BiAs3O6 (P-3, trigonal) by HSE06 hybrid DFT => theoretical min. direct gap 4.66 eV
Sn2SeS (R3m, rhombohedral) by HSE06 hybrid DFT => theoretical min. direct gap 0.27 eV, theoretical E_g (with SOC) 0.14 eV
BaSi2S5 (R-3c) by HSE06 hybrid DFT => theoretical min. direct gap 3.89 eV, theoretical E_g (with SOC) 3.88 eV
Cu3POSe3 (Cm, monoclinic) by r2SCAN meta-GGA => theoretical min. direct gap 0.74 eV
KInTe2 (P-4m2, tetragonal) by HSE06 hybrid DFT => theoretical min. direct gap 1.44 eV
Be2TeSe (P4_12_12, tetragonal) by HSE06 hybrid DFT => theoretical min. direct gap 3.31 eV
BiB3S6 (Pa-3) by HSE06 hybrid DFT => theoretical min. direct gap 2.15 eV
Ge7As5 (Pbam) by HSE06 hybrid DFT => theoretical min. direct gap 1.88 eV, theoretical E_g (with SOC) 1.73 eV